First-principles data

We ran r2SCAN meta-GGA on a substitutional Li impurity at the Si site in nickel monosilicide (NiSi) (space group Pnma) and found that its QTAIM atomic charge q(Li) is 0.84 e, its μ(Li) is 0.0 μB, its relaxation volume ΔV_rel is -0.6 Å3, its shortest Li-Ni interatomic distance is 2.38 Å and its shortest Li-Si interatomic distance is 2.65 Å.
When Mg-doped, O-deficient anatase TiO2 (1 Mg_Ti + 1 V_O in 16 f.u.) (most stable configuration found, fully relaxed, Pm symmetry, ideal anatase axes, a ≤ b) is calculated with r2SCAN+rVV10 (remark: this method missed its lab check; the cell is polar, so this may be a frozen ferroelectric's response), the soft-mode frequency ωs in the a direction is 204 cm^-1, the soft phonon frequency for polarization along b is 252 cm^-1, the frequency of the soft mode polarized along c is 322 cm^-1, the relative weight of the soft mode in the phonon part of the permittivity (E ∥ a) is 0.16, the fraction of the b-axis ionic permittivity due to the soft mode is 0.44 and the soft-mode dielectric strength normalised to the sum over all polar phonons (E ∥ c) is 0.25.
When Al(CH3)F2 adsorbed on Mo(111) is calculated with detailed balance with unit sticking on rev-vdW-DF2 (remark: this method missed its lab check on binding energies), the log₁₀ of the desorption rate coefficient in s⁻¹ at 200 °C is -13.5, the log₁₀ of the desorption rate coefficient in s⁻¹ at 300 °C is -8.0 and the log₁₀ of the desorption rate coefficient in s⁻¹ at 400 °C is -4.2.
We ran ωB97M-V/SMD//B3LYP-D4 on the second transition state in the aqueous cleavage of the Ti-N bond of Ti(OH)3-NH2 (a cluster model of the oxidised surface of a nitride of Ti) by HCl (3 further explicit waters, etchant at 1 mol/L, its parts already together, a path on which the metal first binds the new group; at this point: 2 H transfers) and found that its Wiberg bond order (WBO) of the titanium–nitrogen bond to the leaving group is 0.74, its IAO net charge q(Ti) of the central atom is 1.46 e and its leaving-nitrogen IAO charge is -0.92 e.
When the reaction 1/2 F2(g) → F(surface) on F-adsorbed Ge(100) (θ = 12.5 F/nm², clean starting surface: p(2×2), buckled dimers) (1.28 nm² slab cell) is calculated with HSE06//r2SCAN+rVV10 (remark: r2SCAN+rVV10 missed its lab check on metals; a rebuilt layer, which a real surface needn't reach), the avg. reaction energy, zero to current coverage is -3.43 eV and the average ΔE of reaction over the coverage range from 9.4 per nm² to the present coverage is -3.20 eV.
We ran rev-vdW-DF2 on the Al(N(CH3)2)Cl fragment adsorbed on the (110) surface of NiAl terminated by both aluminum and nickel and found that its shortest Al–Ni bond length between adsorbate and surface is 2.43 Å, its shortest aluminum-aluminum bond from adsorbate to surface is 2.72 Å, its shortest N–Al bond length between adsorbate and surface is 2.06 Å, its Al–N bond distance in the adsorbate is 1.93 Å, its C–N bond distance in the adsorbate is 1.48 Å and its Al–Cl bond distance in the adsorbate is 2.14 Å.
We ran PBEsol on r2SCAN geometries on Co migration by the vacancy mechanism in TiSi2 (space group Fddd) (on Ti's site, paired with a vacancy of Ti, axes a < b < c) (remark: not checked against measurements; a structure wasn't relaxed in its final electronic state; an upper bound; activation energies built on it missed their lab check) and found that its Em along [011] is 4.24 eV, its upper bound on the 3D migration barrier is 4.27 eV and its maximum saddle-point energy of the dopant-moving jumps, with the lowest dopant–vacancy pair as zero is 2.64 eV.
We ran harmonic transition-state theory on optB88-vdW//rev-vdW-DF2 on *CH3C(O)CC(CH)O + *O → *CH2C(O)CC(CH)O + *OH on Ir(211) (remark: the same calculation in rev-vdW-DF2 missed its lab check on barriers) and found that its log10 of the forward rate constant in s⁻¹ at 200 °C, per site at unit coverages is 0.0, its log10 of the forward rate constant in s⁻¹ at 300 °C, per site at unit coverages is 2.2, its log10 of the forward rate constant in s⁻¹ at 400 °C, per site at unit coverages is 3.7 and its log₁₀(k_−1/s⁻¹), reverse step, per site with θ = 1 for each reacting adsorbate, T = 300 °C is 1.4.
When decomposition of surface-bound SiCl4 to SiCl3* and Cl* on Ru/Si-terminated CsCl-type RuSi (110) is calculated with harmonic transition-state theory on RPBE//rev-vdW-DF2 (remark: DFT didn't follow the whole path), the log₁₀(k_−1/s⁻¹), reverse step, per site with θ = 1 for each reacting adsorbate, T = 300 °C is -2.7 and the log10 of the reaction probability per gas-surface collision at 300 °C is -16.9.
We ran one-shot HSE06 on r2SCAN+rVV10 orbitals and geometries on an unsupported 6-cation-layer HfO2 (100) slab cleaved from the monoclinic P21/c phase (H2O adsorbed on both faces, 2 per 27 Å² on each) (remark: this method missed its lab check; sensitive to the arrangement of H; the k-mesh can miss a band edge) and found that its ionization energy (IE) from the bulk VBM to the mean vacuum level of the two faces is 7.90 eV.
We ran transition-state theory on RPBE-D3(0) on r2SCAN+rVV10 geometries on an isolated NH3 molecule on unsupported graphene with a V6 pore (one hexagon removed) lined by 6 N atoms in place of C (remark: not checked against measurements; rough, by a factor of ten or more; no tunnelling) and found that its log10(k/s⁻¹) for crossing the permeation barrier, per pore, from the gas at 1 bar and 25 °C is 0.7 and its log10(k/s⁻¹) for crossing the permeation barrier, per pore, from the gas at 1 bar and 400 °C is 3.1.
We ran GGA-PBEsol on the band of the O-H stretch of OH bonded to two Al (one mode per cell) at the reacting site after the step O-H* + O-MoF5* → (O)2MoF4* + HF (earlier: MoF6 binds at O-H and loses F as HF) on (0001)-oriented α-Al2O3 with a hydroxylated surface (15.3 bridging OH sites/nm²) (1.4 nm² per periodic cell) (remark: not checked against measurements; the product may have lower forms; rough, from few k-points) and found that its IR intensity per cell summed over both in-plane directions is 11 km/mol.
We ran transition-state theory on r2SCAN+rVV10 on the reaction Hf(MeCp)2Me(OMe) → C14H19HfO* + H* (by C-H scission; Hf(MeCp)2Me(OMe) = methoxo(methyl)bis(methylcyclopentadienyl)hafnium) at a full inhibitor layer of pyridine (bound by pyridine → C5H4N* + ½ H2; 4.7 per nm²), less one molecule per cell, on clean W(110) (10 Pa gas pressure, 1.48 nm² cell) (remark: not checked against measurements; a product has no bond to the surface, and might desorb; assumes that the H is carried off; the reference layer relaxed to a lower form; with estimated vibrations) and found that its log10 of the site-normalized net reaction rate in s⁻¹ at 150 °C, with competing channels neglected is -7.6, its log10 of the site-normalized net reaction rate in s⁻¹ at 250 °C, with competing channels neglected is -7.0 and its log10 of the site-normalized net reaction rate in s⁻¹ at 350 °C, with competing channels neglected is -6.5.
When interstitial N diffusion in titanium trialuminide (TiAl3) (space group I4/mmm) (parallel to the (001) plane, where diffusion is fastest, p(N2) = 1 bar, dilute limit, compound formation neglected) is calculated with PBEsol + harmonic transition-state theory on rescaled r2SCAN geometries and vibrations (remark: not checked against measurements; beyond the dilute limit, so only a formal value), the log10 P (permeability in atoms/m/s, T = 100 °C) is 12.2, the log10 P (permeability in atoms/m/s, T = 400 °C) is 14.9 and the log10 P (permeability in atoms/m/s, T = 800 °C) is 16.2.
We ran r2SCAN ΔSCF on an O atom (of a hydroxyl; neighbours Ga at 1.85 Å (which has 4 O), In at 2.22 Å (5 O); H at 0.983 Å; 0.98 Å from the defect) at interstitial H (charge -1; as a hydroxyl; nearest metals Ga at 2.3 Å, In at 2.6 Å, Zn at 3.0 Å, Ga at 3.1 Å and In at 3.1 Å) in low-density amorphous InGaZnO4 (4.75 g/cm³) (remark: a learned potential made the glass; metals trap two of the electrons, and in HSE06 such forms are almost never as stable as charge +1; without the cell's charged background, about 0.2 eV higher per unit of positive charge) and found that its O 1s core-level binding energy shift relative to the O average in the defect-free film is 1.02 eV.
When the band of the O-C stretch of CH3 bonded to O (mixed with the skeletal bend at Si bonded to C, two O and Si; 3 modes per cell) at the reacting site after the step Si-H* + Si(nPr)(OMe)3 → Si-Si(nPr)(OMe)2* + MeOH on H-terminated Si(100)-(2×1) (one H per dimer atom) (1.2 nm² per periodic cell) is calculated with r2SCAN+rVV10 (remark: the product may have lower forms), the lowest harmonic frequency in the band is 1077 cm^-1, the maximum harmonic wavenumber among the band's modes is 1104 cm^-1, the ν̃_harm (E ⊥ surface) is 1078 cm^-1 and the ν̃_harm for in-plane polarised light is 1087 cm^-1.
We ran RPBE//rev-vdW-DF2 on the reaction 3 Ir(CH2CHCH2)(CO)3(g) + SiH2Cl2(g) → Ir3Si(s) + 3/2 CH3CHCH2(g) + 3/2 CH2CCH2(g) + 9 CO(g) + 2 HCl(g) (remark: this method missed its lab check, putting depositions too far uphill) and found that its reaction energy without zero-point or thermal corrections is 6.47 eV, its reaction free energy ΔG(T = 200 °C, pi = 1 bar for each gas) is -0.94 eV, its reaction free energy ΔG(T = 300 °C, pi = 1 bar for each gas) is -2.34 eV and its reaction free energy ΔG(T = 400 °C, pi = 1 bar for each gas) is -3.72 eV.
When a complex of a substitutional B impurity at the Si site and a C interstitial in 4H-silicon carbide (4H polytype, charge -1, on the Si site with 4 C at 1.88 to 1.89 Å, atom: B with 3 C at 1.48 to 1.61 Å, part of the defect) is calculated with r2SCAN ΔSCF (remark: such values missed their lab check, which had only other elements), the B 1s core-level binding energy shift relative to substitutional B on the Si site in charge state -1 is -0.55 eV, the B 1s initial-state CLS vs. B_Si (q = -1) is -0.82 eV and the B 1s XPS shift due to final-state effects (referenced to boron substituting for silicon in the -1 charge state) is 0.27 eV.
We ran HSE06 on r2SCAN geometries on a Zn atom (bonded to 4 O at 1.90 to 2.02 Å) in amorphous In-Ga-Zn-O (In:Ga:Zn = 3:1:2) (sample 3, generated by quenching, no defect introduced) (remark: such values missed their lab check; a learned potential made the glass) and found that its electric quadrupole interaction constant C_Q(⁶⁷Zn) is 17.6 MHz.
We ran r2SCAN meta-GGA on a Zn atom (bonded to 4 O; 2.54 Å from the defect) at interstitial H (charge +1; as a hydroxyl; nearest metals Ga at 2.3 Å, Zn at 2.4 Å, Zn at 2.5 Å, Zn at 2.6 Å and In at 3.1 Å) in amorphous In-Ga-Zn-O (In:Ga:Zn = 1:1:2) (remark: not checked against measurements; a learned potential made the glass; without the cell's charged background, about 0.2 eV higher per unit of positive charge; with the core hole its sign may differ) and found that its initial-state contribution to the Zn 1s binding energy shift from the average over Zn atoms in the defect-free film is 0.01 eV and its Zn 1s binding energy shift without final-state effects, relative to the same atom in the absence of the defect is 0.54 eV.
When H loss from cyclic CH2CH2CH2CH2CH2* to cyclic CH2CH2CH2CH2CH* and adsorbed H on Al-terminated RuAl(100) is calculated with r2SCAN+rVV10//rev-vdW-DF2 (remark: the same calculation in rev-vdW-DF2 missed its lab check), the forward barrier Ea,fwd, referenced to the adsorbed reactant is 1.25 eV and the apparent activation barrier, referenced to the gas-phase reactant is 0.85 eV.
We ran transition-state theory on r2SCAN+rVV10 (no better than guessing on published processes) on the initial uptake of MoCl5 after the inhibitor (dimethylamino)trimethylsilane (100 Pa; a full layer wherever it stays) on bare Mo(110) versus 4H-SiC(0001), with one OH on each top Si atom (partial pressure of the precursor: 10 Pa) (remark: this method missed its lab check on sticking probabilities; first steps on ideal surfaces, not a film's selectivity; this approach missed its lab check on selectivity; uptake on Mo(110) may be too high; uptake on hydroxylated SiC may be too high) and found that its decimal log of the ratio of uptake rates on Mo(110) and on OH-terminated SiC at 250 °C is 8.4, its decimal log of the ratio of uptake rates on Mo(110) and on OH-terminated SiC at 400 °C is 7.9 and its decimal log of the ratio of uptake rates on Mo(110) and on OH-terminated SiC at 550 °C is 7.6.
When a Ga dangling bond (backed by two As and one O) near the interface of Al2O3 on Ga-terminated GaAs(001) (0.8 Å into the GaAs from interface 1, the upper cation-terminated (001) face of GaAs against Al2O3, total charge 0, reaction: Ga-H → H in one of that atom's back bonds) is calculated with HSE06 hybrid DFT (remark: one path at one site in one model; not checked against measurements), the forward energy barrier is 1.89 eV, the activation energy of the reverse reaction is 0.36 eV and the energy of the final state relative to the initial state is 1.53 eV.
We ran PW6B95-D3(BJ)//ωB97X-D3(BJ) on the exchange reaction TiF4(g) + SiCl4(g) → TiClF3(g) + SiCl3F(g) (remark: not checked against measurements) and found that its 298 K reaction enthalpy is -25.3 kJ/mol.
When gaseous NHBr⁺ (triplet, cation of: bromohydridonitrogen) is calculated with PBE0-D3(BJ)//ωB97X-D3(BJ) (remark: the singlet is spin-contaminated, so the true gap may differ much; a ground state's spin is unsure), the electronic energy difference (singlet minus triplet) is 0.12 eV.
We ran r2SCAN+rVV10 on the etch step (*O)3Si(OH) + HF(g) → (*O)3SiF + H2O(g) (HF replacing OH, with a neighbouring group of the surface as the proton's relay) on OH-terminated a-SiO2, 4.1 OH/nm² (Si site with initial Si–O bond lengths of 1.60, 1.63, 1.64 and 1.64 Å, cell area 1.45 nm²) (remark: one patch of a glass that a learned potential made; one site of one small amorphous model; the surface is metastable, as it has a lower form) and found that its Bader charge of the reacting Si at the TS is 3.35 e and its Bader charge of the reacting F at the TS is -0.83 e.
We ran LAK ΔSCF on r2SCAN geometries on an O atom (neighbours Ga at 1.96 Å (which has 5 O), In at 2.07 Å (5 O), In at 2.12 Å (6 O); 3.97 Å from the defect) at an O vacancy (charge 0; the missing O was bonded to 2 Ga and 1 Zn; nearest metals Zn at 1.6 Å, Ga at 1.6 Å, Ga at 1.6 Å, Ga at 3.1 Å and Ga at 3.3 Å) in amorphous In-Ga-Zn-O (In:Ga:Zn = 1:2:1) (remark: not checked against measurements; a learned potential made the glass) and found that its O 1s core-level binding energy shift relative to the O average in the defect-free film is -0.84 eV.
We ran transition-state theory on ωB97M-V//r2SCAN+rVV10 with a CCSD(T) cluster correction on the reaction Cl* + H* → HCl(g) (recombinative desorption) at the two atoms of one dimer (Ge-Cl and Ge-H) on Cl/Si(001)-(2×1), Cl-covered everywhere but the reaction site (in-plane supercell area 2.36 nm²) (remark: r2SCAN+rVV10 missed its lab check on barriers; the products lie above the transition state) and found that its base-10 logarithm of the barrier-crossing rate constant in s⁻¹ at 400 °C is -0.7, its base-10 logarithm of the barrier-crossing rate constant in s⁻¹ at 600 °C is 2.5, its base-10 logarithm of the barrier-crossing rate constant in s⁻¹ at 800 °C is 4.5 and its base-10 logarithm of the barrier-crossing rate constant in s⁻¹ at 1000 °C is 5.8.
We ran optB88-vdW on rev-vdW-DF2 geometries on an ordered monolayer of the alkyne C14H26 (R-C≡CH → RCC* + ½ H2, R = dodecyl) on clean Cu(100) (areal density 4.51 nm⁻², 2-molecule supercell) (remark: not checked against measurements; noisy by about 0.05 eV) and found that its substrate work function before coating is 4.85 eV.
We ran r2SCAN-D4//ωB97X-D3(BJ) on the process e⁻ + CF3CH2OCF2CHF2 → CF3CH2OCF2 + CHF2⁻ (dissociative attachment, gas phase) (parent molecule: 1,1,2,2-tetrafluoroethyl 2,2,2-trifluoroethyl ether) (remark: not checked against measurements) and found that its minimum energy thermochemically required for the reaction at 0 K is 3.20 eV.
When the gas-phase dissociative ionization e⁻ + InH(NEtMe) → InH + NEtMe⁺ (rearranged) + 2 e⁻ is calculated with CCSD(T)//ωB97X-D3(BJ) (remark: not checked against measurements), the minimum energy thermochemically required for the reaction at 0 K is 6.33 eV.
We ran PBEsol on r2SCAN+rVV10 geometries on substitutional cerium at the Hf site in the 180° polarization domain wall lying on (010) in Pca2_1 HfO2 (unflipped tetragonal distortion, zero polar-layer shift across the wall, q = 0, defect at x = 0, y = 0, z = 0 of the nonpolar parent cell, areal density 1/(53 Å²) on the wall) (remark: not checked against measurements) and found that its energy of attraction between the defect and the domain wall (negative if they repel) is 0.252 eV and its magnitude of the defect energy difference between the two domains is 0.001 eV.